Computed values

r2SCAN meta-GGA run on HfNi6Sb (P4/mmm), neutral vacancy on the Ni sublattice (next to 8 Ni and 4 Sb), 32-atom cell finished: mean outward shift of the defect site's first shell of neighbours = -0.001 Å, largest shift of a host atom = 0.057 Å
DFT (PBEsol) run on Ta2WGe6 (C222), Ga substitutional on Ge (next to 5 Ge, 2 Ta and 3 W), 1 in 24 finished: density of states within about 0.4 eV of the Fermi level = 0.327 states/eV per atom
r2SCAN meta-GGA run on Hf5Ni (P2/m) finished: lattice constant a = 4.908 Å, lattice constant b = 3.211 Å, lattice constant c = 8.032 Å, density = 13.10 g/cm³, mean distance to the nearest neighbour = 2.809 Å, mean distance from Ni to its 8 nearest neighbours = 2.773 Å
r2SCAN meta-GGA run on (110)-oriented Cr4Al surface (I4/m), 18.1 Å film (remark: doubtful: it includes the strain energy of another functional's geometry) finished: surface energy = 3.69 J/m²